Calculated properties

Task: estimate the DFT-r2SCAN result for ScMgIn2 (P4/mmm) (remark: metallic, and in good metals electrons carry most of the heat).
Answer: bulk over shear modulus 1.40, longitudinal sound speed 4.71 km/s, transverse sound speed 2.85 km/s, mean sound speed 3.15 km/s, Debye temperature 336 K and minimum lattice thermal conductivity 0.74 W/(m K)

Q: What does DFT-r2SCAN give for YV6Sn2Ge4 (P6/mmm) (remark: metallic, and in good metals electrons carry most of the heat)?
A: The bulk over shear modulus is 1.45, the longitudinal sound speed is 6.27 km/s, the transverse sound speed is 3.76 km/s, the mean sound speed is 4.16 km/s, the Debye temperature is 488 K and the minimum lattice thermal conductivity is 1.2 W/(m K).

Q: What does r²SCAN+rVV10 give for InSbTe4 (C2/m) (remark: metallic, and in good metals electrons carry most of the heat)?
A: The bulk over shear modulus is 3.32, the longitudinal sound speed is 3.12 km/s, the transverse sound speed is 1.45 km/s, the mean sound speed is 1.63 km/s, the Debye temperature is 154 K and the minimum lattice thermal conductivity is 0.34 W/(m K).

Q: What does DFT-r2SCAN give for B4TeO8 (C2/c)?
A: The bulk over shear modulus is 1.26, the longitudinal sound speed is 8.03 km/s, the transverse sound speed is 4.99 km/s, the mean sound speed is 5.50 km/s, the Debye temperature is 797 K and the minimum lattice thermal conductivity is 2.4 W/(m K).

Q: What does DFT-r2SCAN give for La2Rh4CuP3 (P-4m2) (remark: metallic, and in good metals electrons carry most of the heat)?
A: The bulk over shear modulus is 2.72, the longitudinal sound speed is 5.39 km/s, the transverse sound speed is 2.68 km/s, the mean sound speed is 3.00 km/s, the Debye temperature is 348 K and the minimum lattice thermal conductivity is 0.91 W/(m K).

Task: estimate the r²SCAN+rVV10 result for Y5Si2Sb2 (Cmce) (remark: metallic, and in good metals electrons carry most of the heat).
Answer: bulk over shear modulus 1.66, longitudinal sound speed 4.69 km/s, transverse sound speed 2.71 km/s, mean sound speed 3.01 km/s, Debye temperature 303 K and minimum lattice thermal conductivity 0.64 W/(m K)

Task: estimate the DFT-r2SCAN result for MnIrS3 (R-3) (remark: metallic, and in good metals electrons carry most of the heat).
Answer: bulk over shear modulus 2.41, longitudinal sound speed 4.98 km/s, transverse sound speed 2.57 km/s, mean sound speed 2.88 km/s, Debye temperature 331 K and minimum lattice thermal conductivity 0.84 W/(m K)

Task: estimate the r²SCAN+rVV10 result for C16H26Co2O4P2 (P-1).
Answer: bulk over shear modulus 2.07, longitudinal sound speed 3.28 km/s, transverse sound speed 1.78 km/s, mean sound speed 1.98 km/s, Debye temperature 275 K and minimum lattice thermal conductivity 0.83 W/(m K)

Q: What does r²SCAN+U give for NaSmCoWO6 (P21)?
A: The bulk over shear modulus is 2.24, the longitudinal sound speed is 5.62 km/s, the transverse sound speed is 2.97 km/s, the mean sound speed is 3.32 km/s, the Debye temperature is 435 K and the minimum lattice thermal conductivity is 1.2 W/(m K).

Task: estimate the DFT-r2SCAN result for ordered Sr0.5Ca1.5CuO3 (Cm).
Answer: bulk over shear modulus 1.79, longitudinal sound speed 6.74 km/s, transverse sound speed 3.82 km/s, mean sound speed 4.25 km/s, Debye temperature 539 K and minimum lattice thermal conductivity 1.5 W/(m K)

Task: estimate the DFT-r2SCAN result for La3CF5 (C2/c).
Answer: bulk over shear modulus 2.23, longitudinal sound speed 4.95 km/s, transverse sound speed 2.62 km/s, mean sound speed 2.93 km/s, Debye temperature 338 K and minimum lattice thermal conductivity 0.85 W/(m K)

Task: estimate the r²SCAN+rVV10 result for C12H9ClN4OS (P-1).
Answer: bulk over shear modulus 2.63, longitudinal sound speed 3.52 km/s, transverse sound speed 1.77 km/s, mean sound speed 1.98 km/s, Debye temperature 270 K and minimum lattice thermal conductivity 0.82 W/(m K)